Relaxed structures from a DFT study of W at the coincidence interface of Ru(0001) with β-Si3N4(0001)

They can include metastable forms and reference structures, such as a clean host or a free molecule. Learned potentials proposed many of the starting structures, and made any amorphous part.

A slab (N96Ru150Si72W, net moment 2 μB), relaxed in r2SCAN with the first 67 atoms held:
319
Lattice="13.5215 0 0 -6.7608 11.71 0 0 0 35.77" pbc="T T F"
N 11.282 1.07 15.294
N 2.063 1.39 15.295
N 6.953 1.432 15.294
N 4.525 4.998 15.295
N 0.169 5.326 15.295
N 8.827 5.316 15.28
N -2.257 8.893 15.28
N 2.044 9.211 15.294
N 6.948 9.215 15.28
Si 5.221 1.648 15.429
Si -1.186 2.462 15.429
Si 9.543 3.704 15.356
Si -1.563 5.524 15.421
Si 5.563 6.399 15.421
Si 2.723 7.604 15.429
Si 5.194 9.401 15.356
Si -1.219 10.318 15.356
Si -4.003 11.5 15.421
N 4.496 0.027 15.486
N -2.228 3.9 15.486
N 4.488 7.787 15.486
N 9.013 0.001 16.692
Si 10.805 0.17 16.692
Si 7.971 1.469 16.692
N 8.974 2.833 16.679
N 2.252 3.904 16.69
Si 8.375 6.158 16.708
N -4.508 7.808 16.66
Si -2.761 8.08 16.708
Si 7.904 9.185 16.708
Si 1.502 10.075 16.692
N -0.181 10.261 16.679
N 4.724 10.329 16.679
Si 1.597 2.174 16.758
N -0.166 2.264 16.848
N 4.882 2.631 16.848
Si 4.079 4.202 16.758
Si 1.082 5.337 16.758
N 2.041 6.818 16.848
N -2.109 6.414 16.856
N 6.606 6.427 16.856
N -4.501 10.583 16.856
Ru -3.128 5.488 18.645
Ru 6.313 7.772 18.645
Ru -3.189 10.163 18.645
Ru 2.24 0.791 18.666
Ru -0.457 0.888 18.69
Ru 6.22 3.066 18.69
Ru 9.002 3.11 18.708
Ru 4.955 5.45 18.666
Ru 7.588 5.405 18.734
Ru -0.438 5.472 18.666
Ru -1.716 7.775 18.734
Ru 0.995 7.76 18.69
Ru -0.434 10.147 18.708
Ru -5.877 10.243 18.734
Ru 4.95 10.166 18.708
Ru 4.944 0.763 18.763
Ru 3.578 3.05 18.85
Ru -1.814 3.144 18.763
Ru 0.849 3.183 18.85
Ru 2.329 5.48 18.85
Ru -4.508 7.808 18.815
Ru 3.627 7.806 18.763
Ru 7.614 0.785 18.866
Ru 10.392 0.82 18.866
Ru 2.272 10.108 18.866
W 6.923 11.349 6.153
N 4.39 0.02 6.499
N 11.258 3.878 6.514
N 4.534 7.837 6.489
Si 5.212 9.548 6.611
N 11.685 0.92 6.741
N 6.908 1.409 6.714
N 4.507 4.981 6.72
N 0.201 5.276 6.684
N 8.801 5.34 6.683
N -2.263 8.876 6.69
N 2.064 9.228 6.683
Si -4.196 11.466 6.681
N 1.545 1.175 6.797
N 6.956 9.531 6.848
Si 9.556 3.955 6.936
Si -1.377 5.351 6.942
Si 2.85 7.85 6.924
Si -1.5 10.269 6.926
Si 5.318 1.408 6.96
Si -1.373 2.465 7.007
Si 5.293 6.362 6.958
N 9.046 0.032 8.002
Si 7.956 1.418 8.03
N 2.246 3.866 8.029
Si 1.219 5.315 8.033
Si 8.283 6.194 8.044
Si -2.75 8.003 8.035
Si 1.547 10.112 8.011
Si 10.813 0.157 8.069
Si 1.482 2.28 8.11
N 9.084 2.831 8.122
Si 4.001 4.088 8.05
N -2.066 6.342 8.142
N 6.524 6.461 8.146
N 2.295 6.745 8.127
N 9.013 7.791 8.052
N -0.244 10.351 8.111
N 4.64 2.423 8.156
Si 8.04 9.226 8.167
N 4.654 10.233 8.171
N -4.407 10.604 8.23
N -0.248 2.644 8.25
N 1.967 9.24 9.545
N 4.529 0.002 9.57
N 11.295 1.027 9.569
N 1.985 1.421 9.582
N 7.008 1.486 9.559
Si 5.243 1.621 9.621
Si 9.481 3.738 9.608
N 11.246 3.926 9.576
N 4.533 4.9 9.57
N 8.72 5.325 9.555
N 0.248 5.386 9.561
Si -1.509 5.538 9.62
Si 5.53 6.36 9.617
Si 2.716 7.637 9.602
N 4.486 7.791 9.551
N -2.213 8.801 9.557
N 6.993 9.251 9.589
Si 5.225 9.41 9.57
Si -1.208 10.259 9.594
Si -4 11.533 9.613
Si -1.241 2.488 9.677
N 9.015 0 10.997
Si 10.773 0.176 11.002
Si 7.975 1.428 10.998
Si 1.539 2.292 11.022
N 4.738 2.474 11.05
N 9.009 2.867 11.025
N 2.251 3.906 11.01
Si 4.009 4.087 11.01
Si 1.215 5.337 11.005
Si 8.287 6.2 10.995
N -2.021 6.38 11.046
N 6.526 6.37 11.043
N 2.24 6.776 11.039
N -4.507 7.81 10.997
Si -2.75 7.995 10.996
Si 7.978 9.244 11.019
Si 1.535 10.095 10.992
N -0.224 10.274 11.022
N 4.74 10.273 11.018
N -0.227 2.477 11.077
N -4.506 10.68 11.058
N 11.288 1.028 12.449
N 6.985 1.454 12.445
N 8.77 5.329 12.436
N -2.237 8.84 12.438
N 2.009 9.227 12.442
N 4.505 0.004 12.502
N 2.013 1.425 12.463
Si 5.224 1.619 12.5
Si -1.214 2.473 12.519
Si 9.51 3.721 12.467
N -2.253 3.905 12.502
N 4.521 4.936 12.456
N 0.224 5.356 12.453
Si -1.535 5.52 12.496
Si 5.543 6.378 12.495
Si 2.746 7.621 12.492
N 4.505 7.804 12.495
N 6.985 9.258 12.451
Si 5.221 9.421 12.46
Si -1.215 10.286 12.463
Si -4.011 11.525 12.501
N 9.013 0 13.911
Si 10.775 0.178 13.882
Si 7.975 1.436 13.88
Si 1.54 2.289 13.898
N 4.737 2.486 13.942
N 9.017 2.868 13.893
N 2.252 3.907 13.92
Si 4.011 4.095 13.893
Si 1.209 5.335 13.892
Si 8.296 6.196 13.871
N -2.03 6.381 13.938
N 6.538 6.375 13.938
N 2.24 6.768 13.939
N -4.507 7.808 13.893
Si -2.752 7.994 13.871
Si 7.977 9.236 13.877
Si 1.528 10.092 13.878
N -0.232 10.281 13.892
N 4.731 10.271 13.893
N -4.51 10.667 13.944
N -0.217 2.464 13.951
Ru 0.914 1.538 20.808
Ru 3.59 1.502 20.829
Ru 6.286 1.565 20.815
Ru 11.734 1.576 20.816
Ru -0.495 3.942 20.829
Ru 4.968 3.925 20.808
Ru 7.649 3.887 20.795
Ru 10.34 3.92 20.769
Ru 0.873 6.242 20.806
Ru 9.008 6.202 20.791
Ru 3.66 6.261 20.828
Ru -3.118 8.603 20.791
Ru -0.434 8.584 20.795
Ru 2.259 8.562 20.817
Ru 4.985 8.6 20.769
Ru 7.627 8.61 20.791
Ru -1.807 10.896 20.767
Ru 6.304 10.945 20.794
Ru 8.99 1.58 20.888
Ru 2.252 3.902 20.854
Ru -1.828 6.235 20.871
Ru 6.312 6.271 20.871
Ru -4.489 10.912 20.87
Ru 0.894 10.898 20.888
Ru 3.634 10.936 20.889
Ru 2.248 0.774 22.945
Ru 0.883 3.118 22.949
Ru 3.617 3.111 22.948
Ru -0.456 5.471 22.944
Ru 2.256 5.483 22.948
Ru 4.964 5.465 22.944
Ru 7.664 5.461 22.939
Ru 10.348 5.46 22.947
Ru -1.802 7.811 22.941
Ru 6.311 7.824 22.947
Ru -3.144 10.14 22.947
Ru 7.656 10.149 22.94
Ru 4.962 0.764 22.965
Ru 7.645 0.776 22.958
Ru 10.369 0.796 22.958
Ru 13.065 0.784 22.954
Ru 6.306 3.118 22.953
Ru 9.012 3.144 22.954
Ru 11.701 3.128 22.964
Ru 0.906 7.809 22.953
Ru 3.616 7.819 22.965
Ru 9.013 7.807 22.959
Ru -0.471 10.138 22.954
Ru 2.265 10.14 22.957
Ru 4.976 10.14 22.955
Ru 0.903 1.561 25.111
Ru 3.601 1.559 25.109
Ru 6.306 1.562 25.115
Ru 9.011 1.56 25.114
Ru 11.722 1.56 25.116
Ru -0.451 3.904 25.109
Ru 2.252 3.901 25.088
Ru 4.954 3.903 25.111
Ru 7.659 3.904 25.107
Ru 10.361 3.905 25.112
Ru -1.807 6.244 25.115
Ru 0.899 6.24 25.111
Ru 3.606 6.24 25.11
Ru 6.31 6.246 25.114
Ru 9.01 6.242 25.103
Ru -3.155 8.584 25.102
Ru -0.453 8.583 25.107
Ru 2.251 8.579 25.114
Ru 4.961 8.587 25.113
Ru 7.661 8.587 25.102
Ru -4.507 10.924 25.116
Ru -1.806 10.922 25.113
Ru 0.901 10.925 25.115
Ru 3.605 10.928 25.116
Ru 6.311 10.928 25.109
Ru -0.449 0.778 27.248
Ru 2.252 0.778 27.237
Ru 7.661 0.777 27.24
Ru 10.365 0.777 27.241
Ru 0.9 3.12 27.241
Ru 3.604 3.118 27.241
Ru 6.307 3.121 27.248
Ru 9.011 3.121 27.241
Ru -0.453 5.46 27.237
Ru 2.253 5.461 27.24
Ru 4.956 5.461 27.236
Ru 7.662 5.463 27.239
Ru 10.362 5.463 27.242
Ru -1.807 7.804 27.24
Ru 0.898 7.801 27.249
Ru 6.311 7.804 27.242
Ru -3.157 10.142 27.242
Ru -0.452 10.143 27.241
Ru 2.252 10.145 27.242
Ru 4.958 10.146 27.241
Ru 7.661 10.143 27.24
Ru 4.955 0.776 27.25
Ru 11.717 3.121 27.251
Ru 3.606 7.803 27.251
Ru 9.013 7.803 27.253
Ru 0.899 1.561 29.289
Ru 3.605 1.556 29.288
Ru 6.309 1.559 29.288
Ru 9.012 1.557 29.288
Ru 11.719 1.556 29.288
Ru -0.453 3.899 29.288
Ru 2.253 3.899 29.281
Ru 4.953 3.897 29.288
Ru 7.662 3.9 29.287
Ru 10.363 3.901 29.288
Ru -1.803 6.241 29.293
Ru 0.903 6.24 29.288
Ru 3.604 6.242 29.288
Ru 6.307 6.241 29.293
Ru 9.012 6.241 29.29
Ru -3.156 8.583 29.29
Ru -0.454 8.584 29.288
Ru 2.25 8.581 29.288
Ru 4.96 8.584 29.288
Ru 7.66 8.583 29.29
Ru -4.509 10.927 29.294
Ru -1.806 10.923 29.288
Ru 0.901 10.926 29.288
Ru 3.603 10.927 29.289
Ru 6.31 10.923 29.287
